Simulation summary

Fe2RhAl2(103) surface [I4/mmm]
functional: r2SCAN meta-GGA
work function: 4.3 eV

Sr2MgN2 [P21/m]
functional: r²SCAN+rVV10
shear modulus: 29 GPa
Young's modulus: 74 GPa

Na2Zn5S6 [P-4m2]
functional: r²SCAN+rVV10
shear modulus: 34 GPa
Young's modulus: 87 GPa

MgO [Fm-3m]
functional: HSE06 hybrid DFT
calculated least direct gap: 6.54 eV
experiment: band gap = 7.8 eV (direct)